Within HSE06-D3(BJ)//r²SCAN+rVV10 with a ωB97M-V cluster correction, the etch step (*O)SiF3 + COF2(g) → *OCOF + SiF4(g) (COF2 breaking the last Si-O back bond; once the site has reacted with 1 HF) on amorphous SiO2 with 4.1 × 10¹⁴ F atoms/cm² (at the Si that starts bonded to F at 1.56, F at 1.57, F at 1.57 and O at 1.61 Å, whose 1.61 Å bond breaks, 1.45 nm² cell) (remark: r2SCAN+rVV10 missed its lab check on barriers; one patch of a glass that a learned potential made; one site of one small amorphous model; the surface is metastable, as it has a lower form) is found to have an activation barrier (from the adsorbed state) of 1.42 eV, a transition-state energy (relative to the separated reactants) of 1.21 eV, a reverse barrier (from the adsorbed products) of 1.89 eV and an overall barrier (largest rise from any state to a later one, desorption included) of 1.42 eV. Within rev-vdW-DF2//r²SCAN+rVV10, the reaction Mo(cht)(CO)3 → Mo(cht)(CO)2* + CO (Mo(cht)(CO)3 = tricarbonyl(cycloheptatriene)molybdenum) on Si(100)-(2×1) with two H per dimer, one on each dimer atom (1.18 nm² cell) (remark: r2SCAN+rVV10 missed its lab check on barriers) is found to have an activation barrier (from the adsorbed state) of 1.56 eV and a transition-state energy (relative to the separated reactants) of 1.05 eV.